Simulation summary

ordered Zr1.25Ti0.75N (Pmm2); LDA; DOS within ~0.4 eV of EF 0.570 states/eV per atom
In5PtCa (P4/mmm); rev-vdW-DF2; DOS within ~0.4 eV of EF 0.348 states/eV per atom
Pd2Co7Fe3 (Pmmm), neutral Pd-on-Fe antisite (Pd_Fe) (next to 8 Co and 4 Fe), supercell of 36 atoms; r²SCAN; DOS within ~0.4 eV of EF 0.725 states/eV per atom; spin polarisation in the vicinity of the Fermi level -64.37 %; cell spin magnetic moment 64.2 μ_B; maximum atom-resolved spin moment 3.142 μ_B
β-diniobium carbide, Sc replacing Nb (Sc_Nb), site fraction 1/18; HSE06; DOS within ~0.4 eV of EF 0.397 states/eV per atom
GaCuAuSc (F-43m), Pd replacing Cu (Pd_Cu), site fraction 1/8; r2SCAN+SOC; DOS within ~0.4 eV of EF 0.360 states/eV per atom
FeB-type titanium monoboride, Ga replacing B (Ga_B), dopant: Ga, 25%; HSE03; DOS within ~0.4 eV of EF 0.438 states/eV per atom
rock salt indium phosphide, W replacing In (W_In), dopant: W, 12.5%; HSE06; DOS within ~0.4 eV of EF 0.298 states/eV per atom
Au4In7Bi (P-43m), Sn substituting for Bi, 1 in 4; PBEsol (remark: doubtful); DOS within ~0.4 eV of EF 0.326 states/eV per atom